Simulation summary

Crystal  Space group  System  Functional  Voronoi spin population of the atom [electrons]  PAW-sphere s spin population of the atom [electrons]  p-orbital spin population in the atom's PAW sphere [electrons]  d-projected spin magnetization within the atom's PAW sphere [electrons]
4H-silicon carbide  P6$_3$mc  B$_{\mathrm{C}}$-P$_{\mathrm{Si}}$, 4H polytype, charge +1, spin 1/2, on the quasi-cubic site of C and the quasi-cubic site of Si, about C1 symmetry, nucleus: Si with 3 C at 1.87 to 1.91 Å and 1 B at 2.00 Å, 2.0 Å from the atom with the most spin  HSE  0.060  0.001  0.034  0.012